Simulation summary

Q: What does r2SCAN+U give for RbFeP2O7 (P21/c)?
A: The ⟨q_Bader⟩(Rb) is 0.90 e, the ⟨q_Bader⟩(Fe) is 2.09 e, the ⟨q_Bader⟩(P) is 3.88 e and the ⟨q_Bader⟩(O) is -1.54 e.

Task: estimate the r2SCAN result for Ca1 O7 P2 Zn1 (P2_1/c).
Answer: ⟨q_Bader⟩(Ca) 1.70 e, ⟨q_Bader⟩(Zn) 1.43 e, ⟨q_Bader⟩(P) 3.88 e and ⟨q_Bader⟩(O) -1.55 e

Q: What does r2SCAN give for Y3Zn9Si2 (Immm)?
A: The ⟨q_Bader⟩(Y) is 1.63 e, the ⟨q_Bader⟩(Zn) is -0.37 e and the ⟨q_Bader⟩(Si) is -0.77 e.

Q: What does r2SCAN give for PrNiGe (Pnma)?
A: The ⟨q_Bader⟩(Pr) is 1.44 e, the ⟨q_Bader⟩(Ni) is -0.55 e and the ⟨q_Bader⟩(Ge) is -0.88 e.

Q: What does r2SCAN give for Au3 Sc2 (I4/mmm)?
A: The ⟨q_Bader⟩(Sc) is 1.68 e and the ⟨q_Bader⟩(Au) is -1.12 e.

Q: What does r2SCAN+rVV10 give for Ba2 Ni1 Pd1 (R3m)?
A: The ⟨q_Bader⟩(Ba) is 0.80 e, the ⟨q_Bader⟩(Ni) is -0.54 e and the ⟨q_Bader⟩(Pd) is -1.05 e.

Task: estimate the r2SCAN result for NaTlW2O8 (P2/c).
Answer: ⟨q_Bader⟩(Na) 0.90 e, ⟨q_Bader⟩(Tl) 1.75 e, ⟨q_Bader⟩(W) 3.09 e and ⟨q_Bader⟩(O) -1.10 e

Task: estimate the r2SCAN result for As12 Ce1 Os4 (Im-3).
Answer: ⟨q_Bader⟩(Ce) 1.68 e, ⟨q_Bader⟩(Os) -0.14 e and ⟨q_Bader⟩(As) -0.09 e